[r2SCAN+rVV10] clean GaSb (110) facet, reaction SbH3(g) → SbH2* + H* (dissociative adsorption; SbH2 goes to the Ga atom and H to the Sb atom) at two bonded surface atoms (bare Ga and bare Sb), 1.58 nm² cell: length of the newly formed Sb-Ga bond in the product = 2.65 angstrom, length of the newly formed H-Sb bond in the product = 1.77 angstrom